## ZrAuB (zirconium gold boride) in Cmcm
r²SCAN results
wavelength of the reflectance dip: 490 nm
dip reflectance: 43 %

## Ho2SbO2 in I4/mmm
r²SCAN results
wavelength of the reflectance dip: 500 nm
dip reflectance: 8 %

## Mg3AgZn2 in P4/mmm
r²SCAN results
wavelength of the reflectance dip: 520 nm
dip reflectance: 81 %

## Ti5Ir6In intermetallic in Cmmm
r²SCAN results
wavelength of the reflectance dip: 690 nm
dip reflectance: 53 %

## Au2InGaSe4 (gold indium gallium selenide) in I-4
r²SCAN+rVV10 results
wavelength of the reflectance dip: 480 nm
dip reflectance: 25 %

## SrCaNiSi (strontium calcium nickel silicide) in R3m
r²SCAN+rVV10 results
wavelength of the reflectance dip: 550 nm
dip reflectance: 45 %

## CaZrP (calcium zirconium phosphide) in P4/nmm
r²SCAN results
wavelength of the reflectance dip: 560 nm
dip reflectance: 30 %

## Na3Ba7Pd2 intermetallic in Cmmm
r²SCAN results
wavelength of the reflectance dip: 490 nm
dip reflectance: 35 %

## Ag2Zn2Ga intermetallic in C2/c
r²SCAN results
wavelength of the reflectance dip: 600 nm
dip reflectance: 68 %

## Pd3Se2 (palladium selenide) in R32
r²SCAN results
wavelength of the reflectance dip: 630 nm
dip reflectance: 56 %

## Y3Pt8Cu intermetallic in R3m
r²SCAN results
wavelength of the reflectance dip: 720 nm
dip reflectance: 52 %

## Ti2Ni4Zn3 intermetallic in C2/m
r²SCAN results
wavelength of the reflectance dip: 460 nm
dip reflectance: 52 %

## Ba2SrZn3 in P4/mmm
r²SCAN results
wavelength of the reflectance dip: 670 nm
dip reflectance: 57 %

## BaLaPt2As2 (barium lanthanum platinum arsenide) in P-3m1
r²SCAN results
wavelength of the reflectance dip: 470 nm
dip reflectance: 27 %

## ordered Hf0.5Zr2.5Zn2 in P4/mmm
r²SCAN results
wavelength of the reflectance dip: 720 nm
dip reflectance: 51 %

## BaAgAuBi2 intermetallic in P2_1/m
r²SCAN+rVV10 results
wavelength of the reflectance dip: 550 nm
dip reflectance: 45 %

## Y3ScTe4 (yttrium scandium telluride) in Cmmm
r²SCAN+rVV10 results
wavelength of the reflectance dip: 490 nm
dip reflectance: 9 %

## Mg5Pd4Zn4 in I4/m
r²SCAN results
wavelength of the reflectance dip: 510 nm
dip reflectance: 65 %

## LiSr2Pt2Al intermetallic in Ibam
r²SCAN results
wavelength of the reflectance dip: 440 nm
dip reflectance: 37 %

## BaAu6Al intermetallic in R-3m
r²SCAN results
wavelength of the reflectance dip: 740 nm
dip reflectance: 57 %

## Ca2CuAu3Sn4 intermetallic in P-4m2
r²SCAN results
wavelength of the reflectance dip: 600 nm
dip reflectance: 43 %

## K3Zn2F9 (potassium zinc fluoride) in P-3m1
r²SCAN results
wavelength of the reflectance dip: 550 nm
dip reflectance: 1 %

## Mg2PtSi2 (magnesium platinum silicide) in C2/m
r²SCAN results
wavelength of the reflectance dip: 480 nm
dip reflectance: 47 %

## Hf4As3P in P-3m1
r²SCAN results
wavelength of the reflectance dip: 410 nm
dip reflectance: 37 %